PuH2Cl6 in C2/c by HSE06 -> calculated minimum direct band gap 2.42 eV
flinkite (Mn3(AsO4)(OH)4) by HSE06 -> calculated minimum direct band gap 3.02 eV
PdPtTeO6 in P-31c by HSE06 -> calculated minimum direct band gap 2.66 eV
C2H10GaN in C2/c by HSE06 -> calculated minimum direct band gap 6.44 eV, calculated E_gap with SO coupling 6.43 eV
Pb2HgO2I2 in C2/m by HSE06 -> calculated minimum direct band gap 2.86 eV, calculated E_gap with SO coupling 2.30 eV, calculated minimum direct band gap with spin-orbit coupling 2.59 eV
Ca3PdP2 in Pnma by HSE06 -> calculated minimum direct band gap 0.76 eV, calculated E_gap with SO coupling 0.70 eV
cotunnite HfO2 in Pnma by HSE06 -> calculated minimum direct band gap 4.98 eV, calculated E_gap with SO coupling 4.92 eV, calculated minimum direct band gap with spin-orbit coupling 4.92 eV; vs expt.: HfO2 (phase not stated): smallest direct gap 5.9 eV, band gap 5.6 eV (approximate, gate dielectric)
KAg2YBr6 in R3 by r2SCAN+rVV10 -> calculated minimum direct band gap 2.64 eV
Rb2CuAlP2 in Ibam by HSE06 -> calculated minimum direct band gap 1.64 eV, calculated E_gap with SO coupling 1.60 eV
C18H10S2 in P21/c by HSE06 -> calculated minimum direct band gap 3.05 eV, calculated E_gap with SO coupling 2.96 eV
Cs2CuCmCl6 in Fm-3m by r2SCAN+rVV10 -> calculated minimum direct band gap 1.81 eV
Ba3Er2O5Cl2 in I4/mmm by HSE06 (remark: 4f levels left out) -> calculated minimum direct band gap 5.22 eV
CaV4O10 in Pmm2 by HSE06 -> calculated minimum direct band gap 1.70 eV
ZnGa2Te3S in P1 by HSE06 -> calculated minimum direct band gap 2.09 eV, calculated E_gap with SO coupling 1.68 eV, calculated minimum direct band gap with spin-orbit coupling 1.87 eV
C15H12Cl2N2O2 in P-1 by HSE06 -> calculated minimum direct band gap 3.47 eV, calculated E_gap with SO coupling 3.47 eV
LiSr3As2H in Pnma by HSE06 -> calculated minimum direct band gap 2.26 eV, calculated E_gap with SO coupling 2.11 eV
BaCrUO6 in C2 by HSE06 -> calculated minimum direct band gap 2.57 eV, calculated E_gap with SO coupling 2.38 eV
2MC-Sb5O7I by HSE06 -> calculated minimum direct band gap 3.56 eV, calculated E_gap with SO coupling 3.37 eV, calculated minimum direct band gap with spin-orbit coupling 3.37 eV; vs expt.: optical gap 3.3 eV (2MC, single crystal, 298 K, optical absorption edge)
LiGeSbTe3 in P3m1 by r2SCAN+rVV10 -> calculated minimum direct band gap 0.97 eV, calculated E_gap with SO coupling 0.49 eV
KCu(HSeO3)2Br in P2/c by HSE06 -> calculated minimum direct band gap 3.37 eV
TlGdSiS4 in P21 by HSE06 -> calculated minimum direct band gap 3.57 eV, calculated E_gap with SO coupling 3.32 eV
Ag3ScF6 in P6322 by HSE06 -> calculated minimum direct band gap 3.68 eV, calculated E_gap with SO coupling 3.51 eV, calculated minimum direct band gap with spin-orbit coupling 3.53 eV
Tl2SrPu3O12 in C2/m by r2SCAN -> calculated minimum direct band gap 1.17 eV, calculated E_gap with SO coupling 0.75 eV
C12H12N6O4 in P-1 by HSE06 -> calculated minimum direct band gap 4.01 eV, calculated E_gap with SO coupling 4.01 eV
Li4TiO4 in Cmcm by HSE06 -> calculated minimum direct band gap 6.53 eV, calculated E_gap with SO coupling 6.46 eV
YTaPt2Sn2 in Pmn21 by HSE06 -> calculated minimum direct band gap 1.22 eV, calculated E_gap with SO coupling 0.96 eV, calculated minimum direct band gap with spin-orbit coupling 1.14 eV
Ag2HgIBr3 in Cm by HSE06 -> calculated minimum direct band gap 1.84 eV, calculated E_gap with SO coupling 1.73 eV, calculated minimum direct band gap with spin-orbit coupling 1.73 eV
CuMnCrO4 in Imma by HSE06 -> calculated minimum direct band gap 0.65 eV
Cs2Rb3UO6 in C2/m by r2SCAN -> calculated minimum direct band gap 0.15 eV, calculated E_gap with SO coupling 0.09 eV
Rb3Bi2ScS6 in C2/m by HSE06 -> calculated minimum direct band gap 2.58 eV, calculated E_gap with SO coupling 2.00 eV, calculated minimum direct band gap with spin-orbit coupling 2.02 eV
RbSeH in P21/m by HSE06 -> calculated minimum direct band gap 3.69 eV, calculated E_gap with SO coupling 3.57 eV, calculated minimum direct band gap with spin-orbit coupling 3.57 eV
Cd3BeS4 in P-43m by HSE06 -> calculated minimum direct band gap 2.76 eV, calculated E_gap with SO coupling 2.76 eV